First-principles data

- non-crystalline TiO2 with 4.1 surface OH groups per square nanometer, reaction [C2H5O]* + Ru(tmm)(CO)3 → [C2H5O]Ru(tmm)(CO)2* + CO (Ru(tmm)(CO)3 = tricarbonyl(trimethylenemethane)ruthenium) at a full inhibitor layer of ethanol (bound by EtOH + OH* → C2H5O* + H2O; 4.1 per nm²), less one molecule per cell,, 1.46 nm² of surface per supercell: ωB97M-V//r²SCAN+rVV10 (remark: not checked against measurements; one patch of a glass that a learned potential made) reaction energy (from the separated reactants to the adsorbed products) 0.04 eV, reaction energy (from the separated reactants to the separated products) 0.31 eV
- ZrO2:(Sc,Ta) in the polar Pca2₁ phase, on 3.12% and 3.12% of cation sites respectively, zero stress, single Zr30ScTaO64 SQS, homogeneous polarization switching via Pbcm, O ions crossing the cation planes: r²SCAN+rVV10 volume per cation site (at the transition state) 32.92 Å³, computed band gap (at the transition state) 4.27 eV
- NH2/NH-terminated amorphous Si3N4 (4.3 NH2/nm², 4.3 NH/nm²), reaction Ru(PhEt)(Et-chd) → Ru(PhEt)* + Et-chd (Ru(PhEt)(Et-chd) = (1-ethyl-1,4-cyclohexadiene)(ethylbenzene)ruthenium) at a full inhibitor layer of butanal (bound by butanal → C4H8O*; 0.9 per nm²), 1.16 nm² of surface per supercell: rev-vdW-DF2//r²SCAN+rVV10 (remark: not checked against measurements; from a constrained structure, not a true saddle; its edge-sharing tetrahedra may be unusually reactive; one patch of a glass that a learned potential made; the slab has a lower form) transition-state energy (relative to the separated reactants) 0.80 eV, activation barrier (from the adsorbed state) 1.74 eV, shift of the transition-state energy by the inhibitor (inhibited less uninhibited surface, each at its best site) -0.70 eV
- LaPd2Al3 intermetallic in P6/mmm, hexagonal, crystal structure from r2SCAN: r²SCAN + spin-orbit coupling + Boltzmann transport with a constant mean free path (remark: not checked against measurements) transverse orbital magnetoresistance Δρ/ρ (averaged over three axes, with field times mean free path at 100 T nm) 3.4 %, transverse orbital magnetoresistance Δρ/ρ (averaged over three axes, with field times mean free path at 1000 T nm) 66 %, longitudinal orbital magnetoresistance Δρ/ρ (averaged over three axes, with field times mean free path at 100 T nm) 1.3 %, longitudinal orbital magnetoresistance Δρ/ρ (averaged over three axes, with field times mean free path at 1000 T nm) 19 %
- rock salt AlN with Zn on 12.5% of the cation sites and Ti on 12.5% of the cation sites, stress-free, one quasi-random Al36Zn6Ti6N48 cell: PBEsol (remark: the same calculation in r2SCAN+rVV10 missed its lab check) energy relative to the wurtzite phase 169.2 meV per formula unit
- gas-phase dissociation TaCl3(NEtMe) → TaCl2(NEtMe) + Cl: PBE0-D3(BJ)//ωB97X-D3(BJ) (remark: not checked against measurements; a ground state's spin is unsure) bond dissociation energy at 0 K 4.71 eV
- hydroxylated α-Al2O3(0001), with 15.3 bridging OH per nm², reaction O-H* + Zr(NMe2)4 → O-Zr(NMe2)3* + HNMe2 (first ligand exchange), 1.37 nm² cell: rev-vdW-DF2//r²SCAN+rVV10 (remark: not checked against measurements; includes a rearrangement after desorption) desorption energy of the gaseous product -0.25 eV
- initially bare bixbyite In2O3(111), after replacing 0.6 O per nm² by 2 F each, 1.78 nm² cell: r²SCAN+rVV10 mean Bader charge before the modification (surface In bonded to 1 F of the added atoms) 1.93 e, mean Bader charge after the modification (surface In bonded to 1 F of the added atoms) 1.97 e, mean length of the intact back bonds to O before the modification (surface In bonded to 1 F of the added atoms) 2.204 Å, mean length of the intact back bonds to O after the modification (surface In bonded to 1 F of the added atoms) 2.184 Å
- gaseous Ru(EtCp)Me(CO)⁺, doublet, cation of: carbonyl(ethylcyclopentadienyl)(methyl)ruthenium: ωB97X-D3(BJ) shortest Ru-C distance (center to ligand) 1.930 Å, longest Ru-C distance (center to ligand) 2.288 Å, C-Ru-C angle 84 degrees, smallest C-Ru-EtCp angle 120 degrees, largest C-Ru-EtCp angle 128 degrees
- 4H-SiC in P6_3mc, hexagonal, carbon-on-silicon antisite defect next to a phosphorus dopant on a silicon site, 4H polytype, charge +1, on the Si site with 4 C at 1.88 to 1.89 Å, atom: Si with 4 C at 1.88 to 1.95 Å, 3.1 Å from the defect: HSE06 ΔSCF on r²SCAN geometries (remark: such values missed their lab check; the frozen core may make Si's shifts 10 to 20% too large) core-level Si 2p binding-energy shift (relative to the same site in the perfect crystal) 0.53 eV, core-level Si 2p binding-energy shift (relative to the mean over Si's sites in the perfect crystal) 0.51 eV
- Al(111) clean surface, reaction Cl* + SiMe3* → SiMe3Cl (ligand's removal by a reducing agent's fragment; following SiMe3Cl → SiMe3* + Cl*; the grafted Si is bonded to one Al of the surface), slab model with a 1.10 nm² lateral cell: RPBE//r²SCAN+rVV10 (remark: not checked against measurements) activation barrier 1.17 eV, reverse barrier (from the adsorbed products) 1.31 eV
- Pt in Fm-3m, cubic, freestanding nanowire (growth direction [100], diameter 1.25 nm), 32 atoms per unit cell, T = 300 K, transport along the wire axis: r²SCAN on rescaled PBEsol geometries (remark: not checked against measurements) ballistic conductance 20.1 G₀, ballistic conductance per cross-sectional area 1.25 ×10¹⁵ S/m², ratio to the bulk's ballistic conductance per area 0.606, ratio to the bulk's conductivity (at the same constant relaxation time) 0.296
- reaction of adsorbed SiCl with adsorbed H to give adsorbed HCl and adsorbed Si on the Si-terminated (110) surface of Mo3Si: optB88-vdW//rev-vdW-DF2 (remark: the same calculation in rev-vdW-DF2 missed its lab check; only an estimate, as no saddle converged) activation barrier from the separately adsorbed reactants 1.14 eV
- the gas-phase ion-pair formation e⁻ + TeO2Cl → TeOCl⁺ + O⁻ + e⁻: PBE0-D3(BJ)//ωB97X-D3(BJ) (remark: not checked against measurements) thermochemical threshold energy at 0 K 10.18 eV
- Ru(0001) with 1.0 F per nm² on its terrace, etch step *RuF + *F → RuF2(g) (the Ru is an adatom, and takes F from the terrace), 1.01 nm² cell: rev-vdW-DF2//r²SCAN+rVV10 (remark: not checked against measurements; the open-shell product is less sure) reaction energy (to the separated products) 4.57 eV, desorption energy of the gaseous product 4.20 eV
- pair of neutral Cu and Sb atoms in vacuum, lowest-energy state found, zero impact parameter, as a function of c.m. collision energy: scalar-relativistic ωB97M-V (remark: not checked against measurements) distance of closest approach (at 1 eV) 1.862 Å, distance of closest approach (at 3 eV) 1.763 Å, distance of closest approach (at 10 eV) 1.579 Å, distance of closest approach (at 30 eV) 1.360 Å, distance of closest approach (at 100 eV) 1.102 Å, distance of closest approach (at 300 eV) 0.872 Å